First-principles data

Crystal	Symmetry	Theory	Result
HgSmRbTe3	Cmcm	r²SCAN+rVV10	occupied Te 5s band center relative to the valence band maximum -10.65 eV; per-atom electron population of the occupied Te(5p) states 4.8; occupied Te 5p band center relative to the valence band maximum -1.88 eV
C24H16Br4Cu2FeN8	P-1	r²SCAN+rVV10	elastic stiffness C24 5.1 GPa; elastic stiffness C25 -0.2 GPa; elastic stiffness C26 0.3 GPa; elastic stiffness C34 2.5 GPa; elastic stiffness C35 -6.5 GPa; elastic stiffness C36 1.4 GPa
Al3Sc3C	Fd-3m	r²SCAN	average partial charge on scandium by Bader partitioning 1.52 e; average partial charge on aluminum by Bader partitioning -0.72 e; average partial charge on carbon by Bader partitioning -2.37 e
CaSrSb	I4/mmm	r²SCAN+rVV10	elastic stiffness C11 67.0 GPa; elastic stiffness C12 21.1 GPa; elastic stiffness C13 16.1 GPa; elastic stiffness C33 89.1 GPa; elastic stiffness C44 25.5 GPa; elastic stiffness C66 36.1 GPa
Fe7Ba7F34	C2/m	r²SCAN+U	hydrostatic pressure coefficient of the energy gap -51.2 meV/GPa; theoretical V(dE_g/dV) 2.92 eV; theoretical derivative of the smallest direct gap with respect to ln V 2.92 eV; logarithmic derivative of the magnetic moment with respect to volume 0.01; bulk modulus under hydrostatic loading 57.0 GPa
Ti4Fe8GeSi3	R-3m	r²SCAN shifted to the HSE06 gap	ordinary refractive index at 589 nm 5.27; n_c(589 nm) 5.26
Al2ZnPdIr2Zr3	Amm2	r²SCAN	interband contribution to ε_2 at 0.5 eV 101; interband contribution to ε_2 at 0.75 eV 33; interband contribution to ε_2 at 1 eV 24; interband contribution to ε_2 at 1.25 eV 22; interband contribution to ε_2 at 1.5 eV 21; interband contribution to ε_2 at 2 eV 26
ordered Sr0.5Ca0.5AgBi	P-3m1	HSE06	theoretical band gap E_g 0.00 eV